{"formula": "perovskite BaTiO3 with 1 Na for Ba and 1 Ta for Ti in 8 formula units", "case": "one quasi-random cell, stress-free", "xc": "GGA-PBEsol", "remark": "not checked against measurements", "energy relative to 0.875 perovskite BaTiO3 + 0.125 perovskite NaTaO3 [meV per formula unit]": 37.6}